First-principles data

When an O atom (bonded to 2 In and 1 Zn; 3.84 Å from the defect) at an O vacancy holding two H (charge +2; as one H on metal and a hydroxyl; the missing O was bonded to 2 In, 1 Ga and 1 Zn; nearest metals Ga at 1.7 Å, Zn at 2.0 Å, In at 2.6 Å, In at 2.9 Å and Ga at 3.1 Å) in amorphous InGaZnO4 of low density (5.53 g/cm³) is calculated with r2SCAN (remark: such values missed their lab check; a learned potential made the glass), the quadrupole coupling C_Q of ¹⁷O is 3.62 MHz and the field-gradient asymmetry η is 0.34.

When a defect pair of boron substituting for silicon and nitrogen substituting for oxygen in α-quartz SiO2 (charge -1, spin 1/2, about C1 symmetry, nucleus: O with 1 B at 1.47 Å and 1 Si at 1.58 Å, 2.42 Å from the atom with the most spin) is calculated with HSE06, the isotropic ¹⁷O hyperfine coupling a is -22.8 MHz, the axial ¹⁷O hyperfine coupling b (A∥ = a + 2b) is -6.04 MHz, the quadrupole coupling eQVzz/h of ¹⁷O is -6.13 MHz, the field-gradient asymmetry η is 0.13, the net spin on the atom (in its Voronoi cell) is 0.034 electrons and the net s spin on the atom (in its PAW sphere) is 0.003 electrons.